a-InGaZnO₄ cooled at a rate of 270 × 10¹² K/s, O atom (neighbours Ga at 1.81 Å (which has 4 O), Ga at 1.82 Å (4 O), Zn at 2.00 Å (4 O); 2.37 Å from the defect) at an O vacancy (charge +2; the missing O was bonded to 1 In, 1 Ga and 1 Zn; nearest metals Zn at 2.0 Å, In at 2.3 Å, Ga at 2.5 Å, Zn at 3.1 Å and In at 3.3 Å), 1 eV broadening applied, energy calibrant: measured ZnO peak by r2SCAN with half a core hole (remark: not checked against measurements; a learned potential made the glass) => O K-edge σ_abs at peak 1 of 2 1.41 Mb, O K-edge XAS intensity at the top of peak 2 of 2 (as a cross section) 0.79 Mb
a-HfO₂ on a-InGaZn₄O₇, O atom (bonded to 3 Zn at 1.90 to 2.03 Å and 1 Hf at 2.42 Å; 2.6 Å from the defect's centre; 1.2 Å into the amorphous InGaZn4O7 from the interface) at an O vacancy with added NH (charge 0; 1.2 Å into the amorphous InGaZn4O7 from the interface) in a stack by HSE06 ΔSCF (remark: atoms' shifts narrowly missed their lab check; one small model of the interface) => O 1s BE shift vs. the same atom without the defect -0.05 eV
Lu₇Te (Cmcm), r2SCAN-relaxed structure, a < b < c by LAK + Boltzmann transport with a constant relaxation time (remark: the same calculation in r2SCAN missed its lab check on Hall coefficients for a constant mean free path; a lower, magnetic state may exist; so anisotropic that a polycrystal's value can lie far from the mean) => ordinary RH at 295 K (H ∥ a, low-field limit, negative if electron-like) -14.7 ×10⁻¹⁰ m³/C, ordinary RH (B ∥ b, B → 0, 295 K) 0.378 ×10⁻¹⁰ m³/C, normal Hall coefficient at 295 K in a weak magnetic field parallel to c (negative for n-type conduction) -5.46 ×10⁻¹⁰ m³/C, direction-averaged ordinary low-field Hall coefficient RH at 295 K (negative for electrons) -6.60 ×10⁻¹⁰ m³/C
θ-Al₂O₃ (C2/m), Al-site vacancy, spin-1 defect with charge +1, at the aluminum site surrounded by 4 oxygen atoms at an average of 1.77 Å, symmetry close to C1 by DD-PBE0 on HSE06 geometries (remark: the state is in doubt) => net spin magnetization summed over all Al sites -0.01 electrons, net spin magnetization summed over all O sites 2.01 electrons